First-principles data

compound	symmetry	system	theory	computed E_gap [eV]	measured
ordered GeSe0.5Te0.5	R3m	+3% uniaxial strain along [1-100], other dimensions held	rVV10	0.50	-
Pt3CaB	P4mm	-	DFT (PBEsol)	0.00	-
2H-ZnSe	-	-0.5% uniaxial strain along [11-20]	PBE0	3.08	unstrained ZnSe (wurtzite, P63mc): band gap = 2.8 eV (300 K, direct)
ordered Ge0.2Si0.8C	Imm2	-	HSE06 hybrid DFT	2.21	-
SnAg2BeTeSe3	P1	-	HSE06 hybrid DFT	1.35	-
InNbO4	P2/c	-	DFT-LDA	3.38	-
AlMoV4	P4/mmm	at 4 GPa	HISS	0.00	-
ordered AlP0.25As0.75	R3m	at 2 GPa	GW (G0W0@r2SCAN)	2.07	-
PbN3Cl	P21/m	-	PBE0	4.50	-
MoW2NbC4	Cmm2	-	DFT-LDA	0.00	-
LiKTe	P-6m2	on the lattice of KLiSe	TPSSh	2.88	-
Ca6S5Se	C2/m	at 8 GPa	r2SCAN+D3(BJ)-ATM	2.40	-
L21 AlFe2Nb	-	-1% biaxial strain in the (110) plane	LC-ωPBE	5.57	-
In4LaCa	Imm2	-3% uniaxial strain along [100], other dimensions held	HSE06 hybrid DFT	0.00	-
CsGeSbBr6	P312	-	r2SCAN0	4.35	-
CuTi2ZrN	P4/mmm	-	rev-vdW-DF2	0.00	-